First-principles data

TaTi3N2 (Cmcm) by r2SCAN => 3d-projected electron count per Ti site in the occupied bands 2.8, Ti 3d-band center vs. E_F (occupied states) -2.28 eV, 5d-projected electron count per Ta site in the occupied bands 3.7, Ta 5d-band center vs. E_F (occupied states) -2.89 eV, 2p-projected electron count per N site in the occupied bands 4.1, N 2p-band center vs. E_F (occupied states) -5.84 eV
In4Ag2Ba (Cmmm) by r2SCAN => 5p-projected electron count per In site in the occupied bands 2.0, In 5p-band center vs. E_F (occupied states) -3.18 eV
La3CoPt (P21/c) by r2SCAN => 5d-projected electron count per La site in the occupied bands 2.3, La 5d-band center vs. E_F (occupied states) -1.92 eV, 4f-projected electron count per La site in the occupied bands 0.2, La 4f-band center vs. E_F (occupied states) -1.67 eV, 3d-projected electron count per Co site in the occupied bands 7.9, Co 3d-band center vs. E_F (occupied states) -1.60 eV
PdNiAs (P4/nmm) by r2SCAN => 4p-projected electron count per As site in the occupied bands 3.6, As 4p-band center vs. E_F (occupied states) -5.28 eV
IrZr2CaO8 (Cmmm) by r2SCAN => 4d-projected electron count per Zr site in the occupied bands 1.7, centroid of the occupied Zr 4d PDOS (E_VBM = 0) -3.55 eV, 5d-projected electron count per Ir site in the occupied bands 6.0, centroid of the occupied Ir 5d PDOS (E_VBM = 0) -5.01 eV, 2p-projected electron count per O site in the occupied bands 4.9, centroid of the occupied O 2p PDOS (E_VBM = 0) -2.86 eV
SnRh6Ta (P4/mmm) by r2SCAN => 5p-projected electron count per Sn site in the occupied bands 2.5, Sn 5p-band center vs. E_F (occupied states) -4.33 eV
ScMg2In3 (P-1) by r2SCAN => 3d-projected electron count per Sc site in the occupied bands 2.0, Sc 3d-band center vs. E_F (occupied states) -1.40 eV, 5s-projected electron count per In site in the occupied bands 1.3, In 5s-band center vs. E_F (occupied states) -5.51 eV, 5p-projected electron count per In site in the occupied bands 2.6, In 5p-band center vs. E_F (occupied states) -2.97 eV
Mg5In6Ga (Immm) by r2SCAN => 5s-projected electron count per In site in the occupied bands 1.4, In 5s-band center vs. E_F (occupied states) -5.32 eV, 5p-projected electron count per In site in the occupied bands 2.6, In 5p-band center vs. E_F (occupied states) -3.16 eV, 4s-projected electron count per Ga site in the occupied bands 1.5, Ga 4s-band center vs. E_F (occupied states) -5.15 eV
GaSrGe (P3m1) by r2SCAN => 4p-projected electron count per Ge site in the occupied bands 3.3, Ge 4p-band center vs. E_F (occupied states) -3.01 eV
Ti6O7 (P-1) by r2SCAN+U => 3d-projected electron count per Ti site in the occupied bands 2.4, Ti 3d-band center vs. E_F (occupied states) -3.33 eV, 2p-projected electron count per O site in the occupied bands 5.0, O 2p-band center vs. E_F (occupied states) -6.10 eV
NaTlZn2Br6 (C2/c) by r2SCAN+rVV10 => 6s-projected electron count per Tl site in the occupied bands 2.0, centroid of the occupied Tl 6s PDOS (E_VBM = 0) -3.25 eV, 6p-projected electron count per Tl site in the occupied bands 0.8, 3d-projected electron count per Zn site in the occupied bands 10, centroid of the occupied Zn 3d PDOS (E_VBM = 0) -6.02 eV, 4p-projected electron count per Br site in the occupied bands 5.6
nickel phosphorus triselenide (C2/m) by r2SCAN+rVV10 => 3d-projected electron count per Ni site in the occupied bands 8.6, centroid of the occupied Ni 3d PDOS (E_VBM = 0) -2.25 eV, 3p-projected electron count per P site in the occupied bands 3.1, 4p-projected electron count per Se site in the occupied bands 4.4, centroid of the occupied Se 4p PDOS (E_VBM = 0) -3.07 eV
GdK3P2 (Ibam) by r2SCAN+rVV10 => 3p-projected electron count per K site in the occupied bands 6.0, centroid of the occupied K 3p PDOS (E_VBM = 0) -14.56 eV, 5d-projected electron count per Gd site in the occupied bands 2.1, 4f-projected electron count per Gd site in the occupied bands 7.1, centroid of the occupied Gd 4f PDOS (E_VBM = 0) -4.35 eV, 3p-projected electron count per P site in the occupied bands 4.4
NbYGe (I4/mmm) by r2SCAN => 4p-projected electron count per Ge site in the occupied bands 3.1, Ge 4p-band center vs. E_F (occupied states) -2.51 eV
MnV3Zr2 (R-3m) by r2SCAN => 4d-projected electron count per Zr site in the occupied bands 3.2, Zr 4d-band center vs. E_F (occupied states) -1.39 eV, 3d-projected electron count per V site in the occupied bands 3.9, V 3d-band center vs. E_F (occupied states) -1.38 eV, 3d-projected electron count per Mn site in the occupied bands 5.7, Mn 3d-band center vs. E_F (occupied states) -2.30 eV
RhSc2Ge2 (P4/mbm) by r2SCAN => 3d-projected electron count per Sc site in the occupied bands 1.9, Sc 3d-band center vs. E_F (occupied states) -2.06 eV, 4d-projected electron count per Rh site in the occupied bands 8.4, Rh 4d-band center vs. E_F (occupied states) -2.68 eV, 4s-projected electron count per Ge site in the occupied bands 1.3, Ge 4s-band center vs. E_F (occupied states) -9.32 eV
Pd3SbP (P21/c) by r2SCAN => 4d-projected electron count per Pd site in the occupied bands 9.3, Pd 4d-band center vs. E_F (occupied states) -3.58 eV, 5s-projected electron count per Sb site in the occupied bands 1.7, Sb 5s-band center vs. E_F (occupied states) -9.68 eV, 5p-projected electron count per Sb site in the occupied bands 3.3, Sb 5p-band center vs. E_F (occupied states) -3.96 eV
PdGaAl4 (I41/amd) by r2SCAN => 4d-projected electron count per Pd site in the occupied bands 9.3, Pd 4d-band center vs. E_F (occupied states) -4.75 eV, 4s-projected electron count per Ga site in the occupied bands 1.0, Ga 4s-band center vs. E_F (occupied states) -7.49 eV, 4p-projected electron count per Ga site in the occupied bands 2.6, Ga 4p-band center vs. E_F (occupied states) -3.83 eV
Gd3Si2S8Cl (C2/c) by r2SCAN => 3p-projected electron count per Cl site in the occupied bands 5.5, centroid of the occupied Cl 3p PDOS (E_VBM = 0) -1.81 eV
C6H3I3 (P212121) by r2SCAN+rVV10 => 2p-projected electron count per C site in the occupied bands 3.1, 1s-projected electron count per H site in the occupied bands 0.7, centroid of the occupied H 1s PDOS (E_VBM = 0) -5.87 eV, 5p-projected electron count per I site in the occupied bands 5.0, centroid of the occupied I 5p PDOS (E_VBM = 0) -1.62 eV
Na3P3O6N3H3·H2O (C2) by r2SCAN => 1s-projected electron count per H site in the occupied bands 0.4, centroid of the occupied H 1s PDOS (E_VBM = 0) -6.87 eV
Ba2ScAlSe5 (Cmc21) by r2SCAN+rVV10 => 5p-projected electron count per Ba site in the occupied bands 6.0, centroid of the occupied Ba 5p PDOS (E_VBM = 0) -12.11 eV, 3d-projected electron count per Sc site in the occupied bands 1.6, 3p-projected electron count per Al site in the occupied bands 1.7, 4p-projected electron count per Se site in the occupied bands 5.0, centroid of the occupied Se 4p PDOS (E_VBM = 0) -1.70 eV
RhNiTa4 (I422) by r2SCAN => 5d-projected electron count per Ta site in the occupied bands 4.0, Ta 5d-band center vs. E_F (occupied states) -2.26 eV, 3d-projected electron count per Ni site in the occupied bands 8.7, Ni 3d-band center vs. E_F (occupied states) -2.67 eV, 4d-projected electron count per Rh site in the occupied bands 8.1, Rh 4d-band center vs. E_F (occupied states) -3.98 eV
URbOBr4 (C2/m) by r2SCAN+rVV10 => 2p-projected electron count per O site in the occupied bands 4.4, centroid of the occupied O 2p PDOS (E_VBM = 0) -3.75 eV, 4p-projected electron count per Br site in the occupied bands 5.3, centroid of the occupied Br 4p PDOS (E_VBM = 0) -1.71 eV